Calculated properties

r²SCAN+U predicts that the (0001) surface plane of RbNiAsO₄ (No. 148) has a specific surface energy of 0.14 J m⁻².
r2SCAN meta-GGA predicts that Na₂ICl (No. 166) has a calculated band gap of 3.86 eV.
band alignment (HSE06, as a correction to r²SCAN+rVV10) gives the (010) surface plane of TmTaO₄ (thulium tantalate) (No. 13) (remark: 4f levels left out) a HSE06 minimum band offset relative to rutile TiO₂ of 0.50 eV, a HSE06 valence band offset Ev(rutile TiO₂) − Ev(material) of 0.50 eV and a CBO with respect to rutile TiO₂ (HSE06, lowest-energy surface) of 1.81 eV.
r2SCAN meta-GGA predicts that Ba₃Ga₄O₉ (No. 2) (remark: no self-trapped carrier was found) has an electron self-trapping energy of 0.00 eV.
r²SCAN+rVV10 predicts that the (001) surface plane of SrZrO₃ (SZO) (No. 63) (atoms: as cut) (remark: from the mean of two faces 2.2 eV apart) has an ionization potential (semilocal DFT) of 4.80 eV and a depth of the conduction band minimum below the vacuum level in semilocal DFT of 0.70 eV.
r2SCAN meta-GGA gives Co₅Pt₄ (No. 139) a bulk modulus K of 227 GPa.
DD-RSH-CAM with spin-orbit coupling predicts that Cd(C4H4N2)(SCN)2 (P21/m) has a calculated band gap of 5.39 eV.
r2SCAN meta-GGA gives an interstitial O atom (Oᵢ) in BaMg₃Ga₂ (No. 12) a binding energy of a single interstitial O atom of 3.95 eV, a ΔV_rel(O_i) of 12.1 Å3 and a change in total magnetization of the cell upon insertion of one O atom of 0.00 μB.
r2SCAN meta-GGA predicts that the (101) surface plane of Fe₂Pt₃ (No. 43) has a specific surface energy of 1.85 J m⁻².
r²SCAN+rVV10 predicts that Ba₂Sn₃Sb₆ (No. 62) has a heat of formation of -0.53 eV atom⁻¹.
r²SCAN+rVV10 predicts that the (210) surface plane of In₃AlSb₄ (No. 215) has a specific surface energy of 0.74 J m⁻².
r²SCAN, against HSE06's band edges gives Na on Ga's site in Ag2Ga2SeS3 (C2) a defect donor level below the conduction band edge of 1.68 eV, a defect acceptor level above the valence band edge of 0.80 eV and an ionisation energy of the defect's deepest level with respect to the closer band edge of 0.80 eV.
r²SCANh gives Cu₂Mg₂₈InAlO₃₂ (No. 65) a cell volume per atom of 9.4 Å^3/atom.
r2SCAN meta-GGA gives the (-112) surface plane of In₂TeS₅ (No. 1) a specific surface energy of 0.24 J m⁻².
r2SCAN meta-GGA gives the (10-11) surface plane of Y₂Pt₃Cu (No. 166) a specific surface energy of 1.57 J m⁻².
r2SCAN meta-GGA gives β-NaFeO2-type cadmium germanium nitride a calculated band gap of 1.41 eV.
r2SCAN meta-GGA predicts that the (110) surface plane of HgCdTe₂ (No. 122) has a specific surface energy of 0.20 J m⁻².
r²SCAN+rVV10 gives Pd₅GeSb (No. 185) a cell volume per atom of 15.8 Å^3/atom.
RPBE gives the (103) surface plane of In₂AsTe₃ (No. 71) a specific surface energy of 0.04 J m⁻².
r2SCAN meta-GGA predicts that an interstitial O atom (Oᵢ) in Rh₇B₃ (No. 186) has a binding energy of a single interstitial O atom of -0.19 eV, a ΔV_rel(O_i) of 12.1 Å3 and a change in total magnetization of the cell upon insertion of one O atom of 0.00 μB.
r2SCAN meta-GGA gives the (102) surface plane of Ti₃O₅ (trititanium pentoxide) (No. 12) a work function of 3.32 eV.
r²SCAN+rVV10 predicts that AsS₂ (No. 5) has a cell volume per atom of 23.5 Å^3/atom.
an optimally tuned hybrid (PBE-based) gives NaBiF₆ (sodium hexafluorobismuthate) (No. 148) a tuned short-range exact-exchange mixing parameter of 37.8 % and a spatial spread of the Wannier orbital on which the hybrid functional is tuned of 0.85 Å².
r2SCAN meta-GGA predicts that KAu₄Sn₆ (No. 70) has a heat of formation of -0.21 eV atom⁻¹.